Simulation summary

## Al2B3N5 [#44]
PBEsol results
incompressibility: 287 GPa

## Cs2BaZn2Se3S [#8]
PET-OMat-S (machine-learned potential) results
incompressibility: 19 GPa

## TiNi2Si2 [I4/mmm]
PBEsol results
incompressibility: 181 GPa

## AgAuBi2O4 [#12]
HSE06 results
incompressibility: 45 GPa

## InGa2Al2Sb5 [#44]
r²SCAN results
incompressibility: 52 GPa

## HgZn3S2Te2 [R3m]
PET-OMAD-S+D3(BJ) (machine-learned potential) results
incompressibility: 59 GPa

## AgCuAl2 [#8]
EAM (force field) results
remark: doubtful: it relaxed to a cell whose proportions differ from the given one's by over 8%
incompressibility: 120 GPa

## Ca3SbCl3 [Pm-3m]
PBEsol results
incompressibility: 35 GPa

## Zr2Sn [#140]
HSE06 results
incompressibility: 113 GPa

## BaCa2I4Br2 [#5]
PET-MAD-S 1.6 (machine-learned potential) results
incompressibility: 19 GPa

## PbHfO3 [#160]
PBEsol results
incompressibility: 147 GPa
experiment: PbHfO3 (orthorhombic perovskite, Pbam): bulk modulus 142 GPa

## ScHfTi4 [#174]
HSE06 results
incompressibility: 106 GPa

## Ti2CoP [#38]
PBEsol results
incompressibility: 181 GPa

## BaY2O4 [#227]
PBEsol results
incompressibility: 113 GPa

## Cs4HgP2 [#166]
PET-OMAD-S (machine-learned potential) results
incompressibility: 15 GPa

## ordered HfSi0.5Ge0.5 [#38]
PET-OMAD-S (machine-learned potential) results
incompressibility: 135 GPa

## Sc2AgGa3 [#156]
MACE-MPA-0 (machine-learned potential) results
incompressibility: 73 GPa

## VAu4 [I4/mmm]
PBEsol results
incompressibility: 182 GPa

## AgZnSn [F-43m]
HSE06 results
incompressibility: 60 GPa

## Sr2Zn3Al [#8]
PBEsol results
incompressibility: 42 GPa

## Ba2ZnO2Cl2 [C2/m]
MACE-MPA-0 (machine-learned potential) results
incompressibility: 33 GPa

## Nb2SiSb3 [#115]
PBEsol results
incompressibility: 127 GPa

## SnC5Si2 [#38]
MACE-MPA-0 (machine-learned potential) results
incompressibility: 81 GPa

## MgYZn4 [#71]
MACE-MPA-0 (machine-learned potential) results
incompressibility: 58 GPa

## TiCu2Si [#123]
SevenNet-l3i5 (machine-learned potential) results
incompressibility: 123 GPa

## ordered Sn0.6Si0.4 [#44]
PBEsol results
incompressibility: 56 GPa

## FeNi4 [Immm]
EAM (force field) results
incompressibility: 228 GPa

## CrCo5 [#65]
PBEsol results
remark: doubtful
incompressibility: 218 GPa

## ZrNb2CN2 [#107]
PBEsol results
incompressibility: 291 GPa

## Ir5Ru3 [#123]
SevenNet-l3i5 (machine-learned potential) results
incompressibility: 342 GPa

## NaLiTiF6 [#149]
PET-MAD-S 1.6 (machine-learned potential) results
incompressibility: 56 GPa

## Be2Nb [#191]
PBEsol results
incompressibility: 165 GPa